Computed values

Calculations on triclinic MnCoPd2Ni8 intermetallic [P-1, #2] with HSE12s yield a net magnetic moment of 1.23 μB/atom. Calculations on grattarolaite (Fe3PO7) [R3m] with vdW-DF2 (remark: not the ground state) yield a net magnetic moment of 1.33 μB/atom. With LDA, we obtain for CeNiMg3Al [Cmcm] a net magnetic moment of 0.10 μB/atom. Calculations on monoclinic TaCo5 intermetallic [C2/m, #12] with r²SCAN yield a net magnetic moment of 1.12 μB/atom. Calculations on LaNiBC [P41] with GGA-PBE yield a net magnetic moment of 0.00 μB/atom. With LDA, we obtain for trigonal V2Re2STe7 [P3m1, #156] a net magnetic moment of 0.09 μB/atom. With BEEF-vdW, we obtain for tetragonal MgHf2Ni9 intermetallic [P4/mmm, #123] ((001) biaxial strain, ε_∥ = +2.4%, ε_⊥ = 0) a net magnetic moment of 0.07 μB/atom. With LDA, we obtain for Mn7Sn [Fm-3m] a net magnetic moment of 2.87 μB/atom. With optB88-vdW, we obtain for C20H16Br4FeS8Se8 [P-1] (-2.4% biaxial strain in the (010) plane) a net magnetic moment of 0.08 μB/atom. Calculations on trigonal Fe7Al2 intermetallic [P-3m1, #164] with GGA-PBEsol yield a net magnetic moment of 1.55 μB/atom. With HSE, we obtain for orthorhombic lanthanum cerium copper oxide La3CeCu2O8 [Amm2, #38] (at 6 gigapascals) a net magnetic moment of 0.01 μB/atom. Calculations on monoclinic Fe5Co2 intermetallic [C2/m, #12] with TM yield a net magnetic moment of 2.31 μB/atom. With GGA-PBEsol, we obtain for CrWN2 [Cm] (-0.75% biaxial strain in the (001) plane) a net magnetic moment of 0.00 μB/atom. With HISS, we obtain for PuSn2 [Cmmm] a net magnetic moment of 0.00 μB/atom. With HISS, we obtain for tetragonal gadolinium platinum germanide GdPt3Ge [P4mm, #99] a net magnetic moment of 1.44 μB/atom. Calculations on D03 triiron silicide (-2.4% [001] uniaxial strain) with r²SCAN yield a net magnetic moment of 1.69 μB/atom. Measurements on unstrained Fe3Si (D0_3, Fm-3m) find a saturation moment per atom of 1.15 μB (polycrystal, 300 K, MPMS magnetometry). Calculations on B2 CoFe [Pm-3m, #221] ((110) biaxial strain, ε_∥ = +4.5%, ε_⊥ = 0) with HSE yield a net magnetic moment of 2.50 μB/atom. In the lab, unstrained CoFe (Pm-3m) shows a saturation moment per atom of 2.5 μB (0 K). With r²SCAN, we obtain for tetragonal iron gallium silicide Fe5Ga2Si [I4/mmm, #139] ((001) biaxial strain, ε = -0.75%) a net magnetic moment of 1.17 μB/atom. With MGGAC, we obtain for Co6N [P-31m] (spins alternating (0001) planes) a net magnetic moment of 0.00 μB/atom. With optPBE-vdW, we obtain for orthorhombic Fe7Ni intermetallic [Pmmm, #47] ((001) biaxial strain, ε = -0.75%) a net magnetic moment of 2.22 μB/atom. With HSE, we obtain for LaNiNb2O7F [P4/mmm] a net magnetic moment of 0.17 μB/atom. Calculations on L12 FePd3 [Pm-3m] (-2.4% uniaxial strain along [110], other dimensions held) with PBEsol+SOC yield a net magnetic moment of 1.07 μB/atom. As measured, unstrained FePd3 (Cu3Au type, Pm-3m) has a saturation moment per atom of 1.06 μB (300 K). Calculations on monoclinic strontium uranium copper sulfide Sr2UCu2S5 [C2/m, #12] (shear strain of +3% between the [001] and [010] directions) with optPBE-vdW yield a net magnetic moment of 0.20 μB/atom. Calculations on orthorhombic Ni3Fe2Co2 intermetallic [Imm2, #44] with EV93 yield a net magnetic moment of 1.49 μB/atom. Calculations on trigonal vanadium platinum sulfide VPt2S6 [P-3m1, #164] (at 4 gigapascals) with OFR2 yield a net magnetic moment of 0.14 μB/atom. Calculations on CoNi5In2 [I4/mmm] with HSE (remark: doubtful: it relaxed to a cell whose proportions differ from the given one's by over 8%) yield a net magnetic moment of 0.54 μB/atom. With r²SCAN, we obtain for CrNi6P [P4/mmm] (remark: doubtful) a net magnetic moment of 0.72 μB/atom. With MS0, we obtain for orthorhombic Co3Pt5 intermetallic [Pmm2, #25] a net magnetic moment of 0.87 μB/atom. Calculations on orthorhombic MnFeZn4 intermetallic [Immm, #71] (shear strain of +1.12% between the [100] and [001] directions) with HISS yield a net magnetic moment of 1.08 μB/atom. With optB88-vdW, we obtain for tetragonal FeMnPt4Ni4 intermetallic [P4mm, #99] (remark: not the ground state) a net magnetic moment of 1.03 μB/atom. Calculations on tetragonal copper iron disulfide [I-4, #82] (+4.5% [001] uniaxial strain) with r²SCAN yield a net magnetic moment of 0.00 μB/atom. Calculations on cubic TiCu3 intermetallic [Pm-3m, #221] with HSE yield a net magnetic moment of 0.64 μB/atom.